DFT results

compound  space group  method  result
Li2TaNbO6  C2  MACE-MPA-0 (machine-learned potential)  highest Γ-point phonon frequency of the simulation cell 724.6 cm-1
Cd2SeS  P-4m2  r2SCAN meta-GGA  highest Γ-point phonon frequency of the simulation cell 270.2 cm-1; excess enthalpy over a mechanical mixture of F-43m CdS and F-43m CdSe 5.679 meV per atom
ZnCd3Te4  P-43m  PET-MAD-S 1.6 (machine-learned potential)  highest Γ-point phonon frequency of the simulation cell 164.5 cm-1; excess enthalpy over a mechanical mixture of F-43m CdTe and F-43m ZnTe 5.321 meV per atom
SiGeO4  P6_3  DFT (PBE)  highest Γ-point phonon frequency of the simulation cell 1153 cm-1
CdZn3S4  P-43m  r2SCAN meta-GGA  highest Γ-point phonon frequency of the simulation cell 326.0 cm-1
InTl2SbS4  I-42m  PET-MAD-S 1.6 (machine-learned potential)  highest Γ-point phonon frequency of the simulation cell 344.2 cm-1
SnTiCaSrO6  I-4  rigid-ion Morse (force field)  highest Γ-point phonon frequency of the simulation cell 870.5 cm-1
wurtzite BP  -  DFT-LDA  highest Γ-point phonon frequency of the simulation cell 817.6 cm-1